hexagonal LiO in P63/mmc; GGA-PBE; ρ_calc: 2.29 g/cm^3; energy relative to the most stable decomposition products: -29 meV/atom; E_coh: 3.77 eV/atom; vs measured: density 2.31 g/cm³ (hexagonal, 298 K)
Sr2ScUO6 in I4/m; GGA-PBE; ρ_calc: 6.28 g/cm^3; E_coh: 6.48 eV/atom
ThIr2 in Fd-3m; r²SCAN; ρ_calc: 18.11 g/cm^3; energy relative to the most stable decomposition products: 7 meV/atom; E_coh: 7.59 eV/atom; density of states at the Fermi level: 1.04 per eV per atom
Sr2CuPdO4 in P21/m; r2SCAN+rVV10; ρ_calc: 5.86 g/cm^3; energy relative to the most stable decomposition products: 66 meV/atom; E_coh: 4.89 eV/atom